Computed values

r²SCAN on HSE06 geometries run on corundum (Al₂O₃), Bi atom occupying an Al lattice site, charge +1, spin 1/2, about C3 symmetry, nucleus: O with 4 Al at 1.83 to 2.00 Å, 4.2 Å from the atom with the most spin, mean of 3 alike finished: N↑ − N↓ in the atom's Voronoi cell = 0.013 electrons
PBEsol run on Si₀.₅Ge₀.₅(100) with OH at each dimer's Si site and H at its Ge site, arranged on alternate sides of the dimer row, band of the rock of CH3 bonded to Si (the highest in wavenumber of 3 such; 3 modes per cell) at the reacting site after the step O-H* + SiMe3(NMe2) → O-SiMe3* + HNMe2, computational cell 1.2 nm² in area (remark: not checked against measurements; one random arrangement of the alloy; the product may have lower forms) finished: per-cell infrared absorption intensity for light polarized normal to the surface = 48 km/mol
r²SCAN on HSE06 geometries run on C (Fd-3m), Mg on C's site next to O on C's site, charge 0, spin 1, about Cs symmetry, nucleus: C with 4 C at 1.53 to 1.55 Å, 2.32 Å from the atom with the most spin, mean of 2 alike (remark: the ground state is unsure) finished: N↑ − N↓ in the atom's Voronoi cell = 0.044 electrons
r²SCAN run on amorphous 1:1:2 indium-gallium-zinc oxide, Zn atom (bonded to 4 O; 3.60 Å from the defect) at an O vacancy (charge +2; the missing O was bonded to 1 Ga and 3 Zn; nearest metals Zn at 2.1 Å, Zn at 2.3 Å, Ga at 2.9 Å, Zn at 2.9 Å and Zn at 3.4 Å) (remark: not checked against measurements; a learned potential made the glass; without the cell's charged background, about 0.2 eV higher per unit of positive charge; with the core hole its sign may differ) finished: initial-state ΔBE(Zn 1s) vs. the Zn mean in the defect-free film = 0.11 eV, initial-state chemical shift of the Zn 1s XPS binding energy from the same atom's defect-free value = -0.03 eV
PBE0-D3(BJ)//ωB97X-D3(BJ) run on the product complex of the gas-phase ligand exchange ReCl5 + Al(CH3)3 → Re(CH3)Cl4 + Al(CH3)2Cl, triplet (remark: not checked against measurements; strong spin-orbit coupling is left out) finished: relative enthalpy ΔH at 298 K (isolated reactants taken as zero) = -186.6 kJ mol⁻¹
binary-encounter-Bethe (BEB) theory on G0W0 levels//ωB97X-D3(BJ) run on gaseous W(PF3)2, name: bis(trifluorophosphine)tungsten (remark: not checked against measurements) finished: total electron ionization cross section at 8 eV = 0.0803 Å², total electron ionization cross section at 10 eV = 1.12 Å², total electron ionization cross section at 12 eV = 2.24 Å², total electron ionization cross section at 15 eV = 3.80 Å², total electron ionization cross section at 20 eV = 6.96 Å², total electron ionization cross section at 30 eV = 12.4 Å²
optB88-vdW//rev-vdW-DF2 run on Al(C₂H₅)Br* → AlBr* + C₂H₅* on D0₂₃ ZrAl₃(110) (Al-terminated) (remark: the same calculation in rev-vdW-DF2 missed its lab check) finished: activation energy (Ea) relative to the adsorbed reactant state = 0.43 eV
DD-PBE0 on HSE06 geometries run on zircon (ZrSiO₄), oxygen–silicon divacancy, charge -3, spin 1/2, about Cs symmetry, nucleus: Si with 4 O at 1.63 to 1.64 Å, 2.93 Å from the atom with the most spin (remark: the isotropic part lacks core polarization) finished: A_iso(²⁹Si) = -39.6 MHz, silicon-29 dipolar hyperfine coupling constant (A∥ − A_iso)/2 = -0.60 MHz
RPBE//r²SCAN+rVV10 run on crystalline CaO (Fm-3m), etch reaction CaO(s) + 2 HCl(g) + NH3(g) → CaCl2(NH3)(g) + H2O(g) (remark: only r2SCAN+rVV10 has a lab check's verdict) finished: overall reaction energy per removed atom = -0.81 eV
LAK on r²SCAN geometries run on non-crystalline In-Ga oxide of metal composition In:Ga = 1:2, O atom (bonded to 2 In and 1 Ga; 2.94 Å from the defect) at an O vacancy (charge 0; the missing O was bonded to 1 In and 2 Ga; nearest metals In at 1.6 Å, Ga at 1.7 Å, Ga at 2.4 Å, Ga at 3.2 Å and Ga at 3.7 Å) (remark: such values missed their lab check; a learned potential made the glass) finished: electric quadrupole coupling constant C_Q of the O-17 nucleus = 5.33 MHz
r²SCAN run on B occupying Si sites at the coincidence-lattice interface of B20-structured CoSi(001) against N-terminated TiN(111), most open Si site substituted (one solute per 1.15 nm²), 6:15 commensurate cells, misorientation 0°, TiN strains 1.5% and -2.4% (remark: not checked against measurements; an idealized interface, with no sites tried inside the TiN; r2SCAN probably overstates its magnetism; may not be fully relaxed; the host has moments that may be an artifact; the interface was relaxed in a higher electronic state) finished: E_seg vs. substitutional solute in bulk CoSi (E_seg < 0: segregation favored) = -0.41 eV
r²SCAN run on reduced-density amorphous InGaZnO₄ (ρ = 4.75 g cm⁻³), H atom (neighbours Zn at 1.68 Å (which has 3 O), In at 2.13 Å (5 O); nearest O at 2.69 and 3.08 Å) at an O vacancy holding one H (charge 0; as H on metal; the missing O was bonded to 2 In and 1 Zn; nearest metals In at 2.1 Å, Zn at 2.2 Å, In at 2.4 Å, Ga at 3.1 Å and Ga at 3.8 Å) (remark: not checked against measurements; a learned potential made the glass; it may ionize in a larger cell; this form is never the stable one in HSE06) finished: one-third of the trace of the ¹H hyperfine tensor = 57.9 MHz, ¹H hyperfine coupling tensor principal component (smallest in magnitude) = 52.9 MHz, A_mid(¹H) (hyperfine principal value of intermediate magnitude) = 53.8 MHz, principal value of A(¹H) with the largest magnitude = 67.0 MHz
DD-r²SCAN + one-dimensional multiphonon theory with HSE06 coupling run on GaP, Sn atom occupying a P lattice site, total magnetization (μB): 1 for q = 0, 0 for q = -1 (remark: from an extrapolated curve; other routes probably dominate; such values missed their lab check badly, and real capture can be far faster) finished: σp(T = 300 K) for direct multiphonon capture of a hole at a defect of charge -1 = 2.2e-16 cm²
rev-vdW-DF2 run on pristine (10-10) face of GaN, ordered monolayer of the carboxylic acid C5H10O2 (R-COOH → RCOO* + H*, R = butyl, H* on a surface anion), packing density 3.04 molecules/nm², 1 per supercell (remark: not checked against measurements) finished: grafting energy per molecule from the vapour onto the ungrafted surface (favourable when negative) = -3.69 eV, grafting energy per unit area from the vapour onto the ungrafted surface (negative = favourable) = -11.2 eV/nm²
harmonic transition-state theory on rev-vdW-DF2 run on reaction CH₃OH* → CH₃O* + H* on Ru(0001) precovered with 1.3 DMBD per nm², 1.59 nm² cell, dmbd: 2,3-dimethylbutadiene (remark: this method missed its lab check on clean surfaces' barriers) finished: lg(k_fwd/s⁻¹) at 200 °C = 9.0, lg(k_fwd/s⁻¹) at 300 °C = 9.6, lg(k_fwd/s⁻¹) at 400 °C = 10.1, log10 of the site-normalized backward rate constant in s⁻¹ at unit coverages, 300 °C = 3.2
HSE06 ΔSCF on r²SCAN+rVV10 geometries run on clean m-HfO₂(001), surface Hf atom (bonded to 5 O, and to Cl of the adsorbate; 0.8 Å below the adsorbate-free surface's top heavy atom; one of 2 alike) beside reacted SiCl4 (split into Cl3Si (on Hf and O) and Cl (on Hf)), areal coverage of 0.95 per square nanometer (remark: its lab check passed, but had no case like this; the surface is metastable, as it has a lower form; includes a rearrangement of the slab; its calibration, in a metal, may not carry over; other products may be lower; less sure for a transition metal in a compound) finished: EB(Hf 4f7/2) (adsorbate-free surface E_vac = 0, calibrated to one experimental line) = 21.92 eV
r²SCAN run on N substituting for O near the interface of Al₂O₃ on Al₀.₂₅Ga₀.₇₅N(0001), 0.7 Å into the amorphous Al2O3 from interface 1, the Ga face, (0001), of Al0.25Ga0.75N against Al2O3, at a site bonded to 2 Al + 1 Ga, Fermi level at the VBM of Al0.25Ga0.75N, against N2 molecules and O2 molecules (remark: one site in one model; not checked against measurements) finished: defect formation energy in charge state +2 = 4.40 eV, defect formation energy in charge state +1 = 4.44 eV, defect formation energy in charge state 0 = 5.05 eV, defect formation energy in charge state -1 = 6.95 eV
HSE06 run on H_i near the SiO₂/Si-strained Si₀.₇₅Ge₀.₂₅(110) interface, distance to interface 1 = 4.3 Å, in a-SiO₂, CN(Si) = 1 at q = +1, CN(Si) = 1 at q = -1 (remark: one site in one model; its rebonding leaves an atom further out short of a bond; this method missed its lab check) finished: effective correlation energy U for defect charge q = 0 = -2.24 eV
DD-PBE0 run on O vacancy holding one H in amorphous Sn-Zn oxide (Sn:Zn = 1:1), site-averaged value (remark: a learned potential made the glass; not checked against measurements; some of its traps are shallow in r2SCAN, and may ionise in a larger cell) finished: charge-state transition level (-/+) under the CBM = -0.18 eV, CTL (+1/-1) depth from the CBM, including any downhill hop at each charge = -0.42 eV
PBEsol run on a-SiO₂ with 4.1 surface OH sites per nm², band of the Si-O stretch of OH bonded to Si (mixed with the motion of the slab's own bonds; 4 modes per cell) at the reacting site before the step O-H* + SiMe3(OMe) → O-SiMe2(OMe)* + CH4, computational cell 1.5 nm² in area (remark: not checked against measurements; one small patch, and a learned potential made the glass; rough, from few k-points) finished: IR band intensity per simulation cell (sum over both field directions parallel to the surface) = 410 km/mol
harmonic transition-state theory on optB88-vdW//rev-vdW-DF2 run on reaction Al(CH₃)I₂* → AlI₂* + CH₃* on Al/Cu-terminated η2-CuAl(001) (axes b < c < a) (remark: the same calculation in rev-vdW-DF2 missed its lab check on barriers) finished: lg(k_fwd/s⁻¹) at 200 °C = 6.1, lg(k_fwd/s⁻¹) at 300 °C = 7.2, lg(k_fwd/s⁻¹) at 400 °C = 8.0, log10 of the site-normalized backward rate constant in s⁻¹ at unit coverages, 300 °C = 8.6, log₁₀ of the surface reaction probability per collision from the gas phase at 300 °C = 0.0
harmonic transition-state theory on optB88-vdW//rev-vdW-DF2 run on the reaction CCCHO* → CCCO* + H* on Rh(100) (remark: the same calculation in rev-vdW-DF2 missed its lab check on barriers) finished: lg(k_fwd/s⁻¹) at 200 °C = 5.4, lg(k_fwd/s⁻¹) at 300 °C = 7.0, lg(k_fwd/s⁻¹) at 400 °C = 8.1, log10 of the site-normalized backward rate constant in s⁻¹ at unit coverages, 300 °C = 5.7
rev-vdW-DF2 run on Al(111) with no preadsorbed species, band of the symmetric Si-C stretch of CH3 bonded to Si (one mode per cell) at the reacting site after the step SiMe3* → SiMe2* + Me* (earlier: SiMe3(NMe2) dissociates at its bond to NMe2), computational cell 1.1 nm² in area (remark: the product may have lower forms) finished: average length of the stretching bonds = 1.932 Å
HISS run on interstitial C near the interface between nitrided SiO₂ and the (11-20) face of 4H-SiC, 0.9 Å into the 4H-SiC from interface 2, bonded to 1 O at charge +2, bonded to 1 N + 3 Si at charge -2 (remark: one site in one model; not converged with the cell's size; its depth differs with its charge; the same calculation in HSE06 missed its lab check) finished: thermodynamic transition level ε(+2/+1) relative to the 4H-SiC valence band maximum = 0.57 eV
r²SCAN run on non-crystalline In-Zn oxide of metal composition In:Zn = 5:1, O atom (bonded to 4 In; 2.10 Å from the defect) at an O vacancy (charge +2; the missing O was bonded to 4 In; nearest metals In at 2.3 Å, In at 2.7 Å, In at 2.7 Å, In at 2.8 Å and In at 3.4 Å) (remark: not checked against measurements; a learned potential made the glass; without the cell's charged background, about 0.2 eV higher per unit of positive charge; with the core hole its sign may differ) finished: initial-state ΔBE(O 1s) vs. the O mean in the defect-free film = 0.77 eV, initial-state chemical shift of the O 1s XPS binding energy from the same atom's defect-free value = 0.48 eV
r²SCAN run on AlSb (F-43m), Au on Al's site at the Al core of the 90° Shockley partial, Burgers vector 1/6⟨112⟩, line along ⟨110⟩, glide plane (111), core structure: glide set, with the double-period reconstruction, one defect per 17.5 Å of line (remark: this method missed its lab check in Si) finished: binding energy to the dislocation (positive = attractive) for a mid-gap Fermi level, charge state 0 at the core and -2 in the bulk = 1.06 eV, Eb to the dislocation (q = 0, Eb > 0 attractive) = 1.60 eV, Eb to the dislocation (q = -2, Eb > 0 attractive) = -0.13 eV
CCSD(T)//ωB97X-D3(BJ) run on gas-phase ligand exchange AlH(CH3CH(CH3)O)(CH3) + SiH4 → AlH2(CH3CH(CH3)O) + SiH3CH3 (remark: not checked against measurements) finished: 298 K reaction enthalpy = 6.9 kJ mol⁻¹
r²SCAN ΔSCF run on HfSiO₄ (I4₁/amd), complex formed by a F atom occupying an O lattice site and an O-site vacancy, charge +3, atom: F with 2 Hf at 2.09 to 2.20 Å and 2 O at 2.40 to 2.53 Å, part of the defect (remark: such values missed their lab check, which had only other elements) finished: F 1s BE shift referenced to the fluorine-on-oxygen defect with charge +1 = -2.63 eV, F 1s BE shift due to initial-state effects, relative to the F-on-O defect at q = +1 = -2.26 eV, core-hole screening contribution to the F 1s binding-energy shift with respect to substitutional F_O with charge +1 = -0.37 eV
harmonic transition-state theory on rev-vdW-DF2 run on reaction TiCpCl3* → TiCpCl2* + Cl* on Si/Ti-terminated Ti5Si3(0001) (remark: this method missed its lab check on barriers; the program warned about an electronic state; the path may rise further; it probably has a faster way to split; only an estimate, as no saddle converged) finished: lg(k_fwd/s⁻¹) at 200 °C = 12.1, lg(k_fwd/s⁻¹) at 300 °C = 12.1, lg(k_fwd/s⁻¹) at 400 °C = 12.1, log₁₀ of the surface reaction probability per collision from the gas phase at 300 °C = 0.0
r²SCAN run on monoclinic ZrO2 (P21/c), N on O's site next to Ti on Zr's site, charge +4, at a 3-fold site of O, C1 symmetry, atom: the defect's N, with 2 O and 2 Zr as neighbours finished: highest single-atom vibrational wavenumber with all other atoms frozen = 931 1/cm, Einstein wavenumber along the intermediate principal axis (all other atoms fixed) = 739 1/cm, ν̃_E (softest axis, all other atoms fixed) = 312 1/cm
RPBE//r²SCAN+rVV10 run on fluorinated monoclinic HfO₂(-111) surface at a F coverage of 18.3 nm⁻², reaction Hf(CO)* + CO(g) → Hf(CO)2* at a top Hf atom (originally bonded to 6 F; already out on the surface, 6.3 Å from its lattice site), after surface restructuring, in a cell of 1.31 nm² (remark: not checked against measurements; a state may be metastable; the surface has many rebuilt forms, and lower ones may exist; the surface is metastable, as it has a lower form) finished: reaction energy of the ligand's uptake = -0.01 eV
r²SCAN run on monoclinic P21/c HfO₂ co-doped with Y (6.25%) and V (6.25%) on the cation sublattice, zero stress, one Hf₂₈Y₂V₂O₆₄ special quasirandom structure (SQS) finished: ⟨ε^S⟩, static relative permittivity = 20.1, smallest principal value of εr^S (static) = 15.4, middle eigenvalue of the static dielectric tensor at fixed strain = 21.3, maximum principal static dielectric constant, strain-clamped = 23.5